(111) surface of silicon with one H atop every top-layer Si atom, etch step Cl2(g) → Cl (on a further Si) + Cl (on its neighbour Si), with the surface's Si-Si and Si-Si parted, and Si-H formed (the first reaction of Cl2 near the Si-Si back bond of (*Si)3SiH), simulation cell with a 1.15 nm² cross-section parallel to the surface | HSE06-D3(BJ)//r²SCAN+rVV10 (remark: not checked against measurements) | reactant adsorption energy before reaction (negative means binding): -0.24 eV | energy of the product relative to the separated reactants: -1.01 eV
bare Ge(001)-2×1 surface, reaction InCl3(g) → InCl2* + Cl* (dissociative adsorption; the two halves go to neighbouring atoms of two dimers in one row) at whichever two nearby dimer atoms give the lowest path (bare Ge and bare Ge), cell cross-section 2.56 nm² parallel to the surface | HSE06-D3(BJ)//r²SCAN+rVV10 (remark: not checked against measurements) | reactant adsorption energy (negative if bound): -2.83 eV
SiO<sub>2</sub>(101) (α-cristobalite, 4.9 single silanols/nm²), reaction Al-O-H* + SiCl4 → Al-O-SiCl3* + HCl (next cycle's ligand exchange; following O-H* + AlMe3 → O-AlMe2* + CH4 and then O-AlMe2* + H2O → O-AlMe(OH)* + CH4 and then O-AlMe(OH)* + H2O → O-Al(OH)2* + CH4; the grafted Al is bonded to one O and one OH of the surface), calculated in a cell of 1.63 square nanometers | r²SCAN+rVV10 (remark: not checked against measurements; the starting surface has a lower form) | E<sub>ads</sub> before reaction (negative = bound): -0.50 eV | energy of the separated products relative to the separated reactants: -0.79 eV | reaction energy ΔE<sub>r</sub> before product desorption, referenced to the separated reactants: -1.09 eV | volatile by-product desorption energy: 0.30 eV